Computed values

compound; space group; case; theory; result
Li₆PO₅Br; F4̄3m; -; DFT (PBEsol); calculated minimum vertical band gap 5.288 eV
Ca3CdO4; Pmmm; -; HSE06 hybrid DFT; "calculated minimum vertical band gap 4.166 eV; directionally averaged hole effective mass (harmonic mean) 1.039 m₀; median optical transition energy 10.40 eV"
CsNaTlPO₄; I4̄; -; HSE06 hybrid DFT; calculated minimum vertical band gap 4.864 eV
Zn₃InAlS₆; R3; on the lattice of Zn3InAlSe6; mBJ; calculated minimum vertical band gap 2.863 eV
Ca₂SnI₆; R3̄m; -; PBE0; calculated minimum vertical band gap 3.497 eV
Ag₂ZnSnS₃Te; Cm; +3% shear strain between [100] and [010]; HSE06 hybrid DFT; "calculated minimum vertical band gap 0.960 eV; energy relative to the unstrained structure 0.739 meV per atom; shear stress τ 0.272 GPa"
C₂H₆Br₅SeTa; Cmc2₁; -0.8% biaxial strain in the (100) plane; DD-r²SCANH; calculated minimum vertical band gap 3.953 eV
Zn₄Sn₃SiP₈; C2; -1.2% biaxial strain in the (001) plane; HSE06 hybrid DFT; "calculated minimum vertical band gap 1.916 eV; energy relative to the unstrained structure 3.436 meV per atom; avg. in-plane stress (+ = tension) -2.022 GPa"